Simulation summary

Pt(111) [Fm3̄m] contact on ZnTe(110) [F4̄3m], fit 2
functional: r2SCAN+rVV10 with HSE06 band edges
remark: this method failed a lab check: a barrier's change between two metals on one substrate
barrier height Φ_Bn: 0.955 eV
barrier height Φ_Bp: 1.08 eV

zircon-type HfSiO₄(100)/Ni(001) interface
functional: r2SCAN+rVV10 with HSE06 band edges
barrier height Φ_Bn: 2.79 eV

P63/mmc C(0001) on R-3c GaF3(0001)
functional: r2SCAN+rVV10 with HSE06 band edges
remark: this method failed a lab check: a barrier's change between two metals on one substrate
barrier height Φ_Bn: 0.241 eV
barrier height Φ_Bp: 7.52 eV

YGe(001) [Cmcm] contact on C(110) [Fd3̄m], fit 3
functional: r2SCAN+rVV10 with HSE06 band edges
remark: this method failed a lab check: a barrier's change between two metals on one substrate
barrier height Φ_Bn: 4.19 eV
barrier height Φ_Bp: 1.12 eV

Bi(011̄2) [R3̄m] contact on BaSnO₃(100) [Pm3̄m]
functional: r2SCAN+rVV10 with HSE06 band edges
remark: this method failed a lab check: a barrier's change between two metals on one substrate
barrier height Φ_Bn: 0.0931 eV
barrier height Φ_Bp: 2.49 eV

Pt₂Si(112) [I4/mmm] contact on AlAs(110) [F4̄3m]
functional: r2SCAN+rVV10 with HSE06 band edges
remark: this method failed a lab check: a barrier's change between two metals on one substrate
barrier height Φ_Bn: 0.938 eV
barrier height Φ_Bp: 1.04 eV

wurtzite-type ZnO(101̄0)/Ni(001) interface
functional: r2SCAN+rVV10 with HSE06 band edges
barrier height Φ_Bn: 0.244 eV
experiment: Ni on ZnO: Schottky barrier for electrons 0.613 eV (MSM photodetector contact)

NbN(101̄0) [P6̄m2] contact on ZnTe(110) [F4̄3m]
functional: r2SCAN+rVV10 with HSE06 band edges
remark: this method failed a lab check: a barrier's change between two metals on one substrate
barrier height Φ_Bn: 1.68 eV
barrier height Φ_Bp: 0.357 eV